{"compound": "zinc-blende SiGe", "space_group": "F-43m", "system": "interstitial vanadium (V, which isn't a vacancy), an ordered alloy, charge +1, spin 2, about Td symmetry, nucleus: V with 4 Si at 2.51 Å and 6 Ge at 2.80 to 2.82 Å, part of the defect and with the most spin", "method": "PBEsol on HSE06 geometries", "remark": "not checked against measurements; the ground state is unsure; not a gapped ground state in this method", "quadrupole coupling eQVzz/h of ⁵¹V [MHz]": 0.00}
{"compound": "4H-silicon carbide", "space_group": "P6₃mc", "system": "arsenic-for-silicon substitution paired with a vanadium-for-silicon substitution, 4H polytype, charge 0, spin 1, on the hexagonal site of Si and the quasi-cubic site of Si, about Cs symmetry, nucleus: V with 4 C at 2.01 to 2.07 Å, part of the defect and with the most spin", "method": "HSE", "remark": "not checked against measurements", "quadrupole coupling eQVzz/h of ⁵¹V [MHz]": -0.49, "field-gradient asymmetry η": 0.13}
{"compound": "tetragonal strontium titanium oxide", "system": "vanadium-for-titanium substitution, charge -1, spin 1, about C1 symmetry, nucleus: V with 6 O at 1.96 to 2.03 Å, part of the defect and with the most spin", "method": "r2SCAN on HSE06 geometries", "remark": "not checked against measurements; some of the distortion may be the host's own", "quadrupole coupling eQVzz/h of ⁵¹V [MHz]": 6.40}